DFT results

With DFT-r2SCAN, we obtain for the $\mathrm{H_{i}}$–$\mathrm{H_{i}}$ pair in α-alumina in R$\bar{3}$c (charge +2, C1 symmetry, atom: the other of the defect's two H, with 1 O as neighbours) a d(H···O) to the closest acceptor that O–H points towards of 1.7 angstrom, a D···A distance (O–H···O, nearest acceptor faced by the bond) of 2.68 angstrom and an O-H···O angle to the nearest acceptor that the O-H bond points toward of 174 degrees.

With DFT-r2SCAN, we obtain for the $\mathrm{Fe_{Ga}}$–$\mathrm{H_{i}}$ pair in β-gallium oxide (charge +1, at a 6-fold site of Ga, Cs symmetry, atom: the defect's H, with 1 O as neighbours) a d(H···O) to the closest acceptor that O–H points towards of 1.43 angstrom, a D···A distance (O–H···O, nearest acceptor faced by the bond) of 2.48 angstrom and an O-H···O angle to the nearest acceptor that the O-H bond points toward of 179 degrees.

Calculations on the $\mathrm{Sn_{Si}}$–$\mathrm{H_{i}}$ pair in alpha-quartz silica in P3$_{2}$21 (charge -1, C1 symmetry, atom: the defect's H, with 1 O as neighbours) with DFT-r2SCAN yield a d(H···O) to the closest acceptor that O–H points towards of 1.54 angstrom, a D···A distance (O–H···O, nearest acceptor faced by the bond) of 2.53 angstrom and an O-H···O angle to the nearest acceptor that the O-H bond points toward of 178 degrees.

With DFT-r2SCAN, we obtain for the $\mathrm{Zn_{Ga}}$–$\mathrm{H_{i}}$ pair in monoclinic IGZO in P2/m (Ga and Zn ordered in rows, charge 0, Cs symmetry, atom: the defect's H, with 1 O as neighbours) a d(H···O) to the closest acceptor that O–H points towards of 1.88 angstrom, a D···A distance (O–H···O, nearest acceptor faced by the bond) of 2.7 angstrom and an O-H···O angle to the nearest acceptor that the O-H bond points toward of 140 degrees.

Calculations on the $\mathrm{N_{O}}$–$\mathrm{H_{i}}$ pair in c-indium oxide (charge 0, C1 symmetry, atom: the defect's H, with 1 N as neighbours) with DFT-r2SCAN yield a H···O distance to the nearest acceptor that the N–H bond points toward of 2.01 angstrom, a N···O distance to the nearest acceptor that the N–H bond points toward of 2.8 angstrom and a ∠N–H···O (nearest acceptor faced by N–H) of 132 degrees.

With DFT-r2SCAN, we obtain for the $\mathrm{Ca_{Zr}}$–$\mathrm{H_{i}}$ pair in monoclinic zirconia in P2$_{1}$/c (charge -1, C1 symmetry, atom: the defect's H, with 1 O, 1 Ca and 1 Zr as neighbours) a d(H···O) to the closest acceptor that O–H points towards of 1.75 angstrom, a D···A distance (O–H···O, nearest acceptor faced by the bond) of 2.64 angstrom and an O-H···O angle to the nearest acceptor that the O-H bond points toward of 148 degrees.

With DFT-r2SCAN, we obtain for the $\mathrm{Sc_{Hf}}$–$\mathrm{H_{i}}$ pair in monoclinic ordered Hf$_{0.5}$Zr$_{0.5}$O$_{2}$ in Pc (polar orthorhombic phase, Hf and Zr in alternate (001) planes, charge 0, C1 symmetry, atom: the defect's H, with 1 O, 1 Sc and 1 Zr as neighbours) a d(H···O) to the closest acceptor that O–H points towards of 2.07 angstrom, a D···A distance (O–H···O, nearest acceptor faced by the bond) of 2.75 angstrom and an O-H···O angle to the nearest acceptor that the O-H bond points toward of 126 degrees.